Computed values

| Compound | System | Theory | Remark | Result |
|---|---|---|---|---|
| amorphous oxide of In and Ga in the atomic ratio 1:2 | Ga atom (bonded to 4 O and 1 H; to 5 O without the defect; 1.87 Å from the defect) at an O vacancy holding one H (charge +1; as H on metal; the missing O was bonded to 1 In and 3 Ga; nearest metals Ga at 1.9 Å, Ga at 1.9 Å, Ga at 2.2 Å, In at 2.3 Å and Ga at 3.4 Å) | HSE06 on r2SCAN geometries | such values missed their lab check; a learned potential made the glass | ⁷¹Ga quadrupolar coupling constant C_Q -17.7 MHz |
| amorphous InGaZnO_x (In/Ga/Zn molar ratio 3/2/1) | Ga atom (bonded to 5 O; 2.29 Å from the defect) at an O vacancy (charge +2; the missing O was bonded to 1 In, 2 Ga and 1 Zn; nearest metals In at 2.3 Å, Ga at 2.3 Å, Ga at 2.4 Å, Zn at 2.9 Å and Ga at 3.0 Å) | r2SCAN meta-GGA | such values missed their lab check; a learned potential made the glass; the sign means little, as η is near 1 | ⁷¹Ga quadrupolar coupling constant C_Q -22.3 MHz; η$_Q$ 0.99 |
| amorphous In-Ga oxide (In:Ga = 1:5) | Ga atom (bonded to 6 O at 1.80 to 2.23 Å), defect-free, quenched sample 5 | r2SCAN with semicore states | such values missed their lab check; a learned potential made the glass | ⁷¹Ga quadrupolar coupling constant C_Q -41.5 MHz |
| amorphous Ga-Zn oxide (Ga:Zn = 5:1) | Ga atom (with a share of the trapped electrons; neighbours O at 1.84, 1.90 and 1.91 Å; nearest metal Ga at 2.44 Å; 4.29 Å from the defect) at interstitial H (charge -1; as a hydroxyl; nearest metals Ga at 2.2 Å, Zn at 2.5 Å, Ga at 2.5 Å, Ga at 2.7 Å and Ga at 3.1 Å) | LAK on r2SCAN geometries | such values missed their lab check; a learned potential made the glass; metals trap two of the electrons; includes a lasting rearrangement of the glass | ⁷¹Ga quadrupolar coupling constant C_Q -27.5 MHz; η$_Q$ 0.04 |
| amorphous In-Ga oxide (In:Ga = 1:1) | Ga atom (bonded to 4 O; 2.67 Å from the defect) at interstitial H (charge +1; as a hydroxyl; nearest metals Ga at 2.3 Å, Ga at 2.4 Å, Ga at 2.7 Å, Ga at 2.8 Å and In at 2.9 Å) | LAK on r2SCAN geometries | such values missed their lab check; a learned potential made the glass | ⁷¹Ga quadrupolar coupling constant C_Q -22.2 MHz |
| amorphous oxide of Ga and Zn in the atomic ratio 2:1 | Ga atom (bonded to 4 O; 3.37 Å from the defect) at interstitial H (charge -1; as a hydroxyl; nearest metals Ga at 2.4 Å, Zn at 2.5 Å, Zn at 2.7 Å, Ga at 3.2 Å and Ga at 3.2 Å) | LAK on r2SCAN geometries | such values missed their lab check; a learned potential made the glass; metals trap two of the electrons | ⁷¹Ga quadrupolar coupling constant C_Q 9.7 MHz |
| amorphous InGaZnO_x (In/Ga/Zn molar ratio 2/3/1) | Ga atom (bonded to 4 O; to 5 O without the defect; 3.49 Å from the defect) at an O vacancy (charge +2; the missing O was bonded to 2 In and 2 Ga; nearest metals Ga at 2.1 Å, In at 2.3 Å, Ga at 2.4 Å, In at 2.7 Å and Ga at 3.3 Å) | HSE06 on r2SCAN geometries | such values missed their lab check; a learned potential made the glass | ⁷¹Ga quadrupolar coupling constant C_Q -12.5 MHz |
| amorphous oxide of In and Ga in the atomic ratio 2:1 | Ga atom (bonded to 4 O; 2.85 Å from the defect) at interstitial H (charge +1; as a hydroxyl; nearest metals Ga at 2.4 Å, In at 2.6 Å, Ga at 2.8 Å, Ga at 2.9 Å and In at 3.0 Å) | LAK on r2SCAN geometries | such values missed their lab check; a learned potential made the glass | ⁷¹Ga quadrupolar coupling constant C_Q -17.3 MHz |
| amorphous Ga-Zn oxide (Ga:Zn = 1:1) | Ga atom (with a share of the trapped electrons; neighbours O at 1.85, 1.88 and 2.09 Å; nearest metal Ga at 2.52 Å; 1.67 Å from the defect) at an O vacancy holding one H (charge -1; as H on metal; the missing O was bonded to 2 Ga and 1 Zn; nearest metals Ga at 1.2 Å, Ga at 1.7 Å, Zn at 2.7 Å, Ga at 3.5 Å and Zn at 3.6 Å) | r2SCAN meta-GGA | such values missed their lab check; a learned potential made the glass; metals trap two of the electrons | ⁷¹Ga quadrupolar coupling constant C_Q 28.3 MHz; η$_Q$ 0.58 |
| amorphous In-Ga-Zn oxide (In:Ga:Zn = 3:1:2) | Ga atom (bonded to 4 O; 3.18 Å from the defect) at interstitial H (charge +1; as a hydroxyl; nearest metals Zn at 2.4 Å, Zn at 2.5 Å, Zn at 2.7 Å, Zn at 2.8 Å and Ga at 3.1 Å) | HSE06 on r2SCAN geometries | such values missed their lab check; a learned potential made the glass | ⁷¹Ga quadrupolar coupling constant C_Q 23.7 MHz |
| amorphous Ga$_2$O$_3$ (a-Ga$_2$O$_3$) | Ga atom (bonded to 4 O; 3.39 Å from the defect) (the higher in coupling of 2 such) at interstitial H (charge -1; as a hydroxyl; nearest metals Ga at 2.4 Å, Ga at 2.6 Å, Ga at 3.0 Å, Ga at 3.4 Å and Ga at 3.4 Å) | HSE06 on r2SCAN geometries | such values missed their lab check; a learned potential made the glass; metals trap two of the electrons; includes a lasting rearrangement of the glass | ⁷¹Ga quadrupolar coupling constant C_Q -15.4 MHz |
| amorphous In-Ga-Zn oxide (In:Ga:Zn = 1:4:1) | Ga atom (bonded to 4 O at 1.85 to 1.89 Å), defect-free, quenched sample 3 | r2SCAN with semicore states | such values missed their lab check; a learned potential made the glass | ⁷¹Ga quadrupolar coupling constant C_Q 18.6 MHz |
| amorphous InGaZnO_x (In/Ga/Zn molar ratio 1/3/2) | Ga atom (bonded to 4 O at 1.82 to 1.86 Å) (the highest in coupling of 3 such), defect-free, quenched sample 8 | LAK on r2SCAN geometries | such values missed their lab check; a learned potential made the glass | ⁷¹Ga quadrupolar coupling constant C_Q 16.0 MHz |
| amorphous oxide of Ga and Zn in the atomic ratio 1:2 | Ga atom (bonded to 4 O at 1.80 to 1.91 Å), defect-free, quenched sample 7 | LAK on r2SCAN geometries | such values missed their lab check; a learned potential made the glass | ⁷¹Ga quadrupolar coupling constant C_Q 17.8 MHz |
| amorphous In-Ga-Zn oxide (In:Ga:Zn = 1:3:6) | Ga atom (bonded to 4 O; 3.80 Å from the defect) at interstitial H (charge -1; as H on metal; nearest metals Zn at 1.6 Å, Zn at 1.8 Å, Zn at 2.6 Å, Ga at 2.9 Å and Ga at 3.4 Å) | r2SCAN meta-GGA | such values missed their lab check; a learned potential made the glass; usually not the lowest form at this charge; includes a lasting rearrangement of the glass | ⁷¹Ga quadrupolar coupling constant C_Q 13.9 MHz; η$_Q$ 0.59 |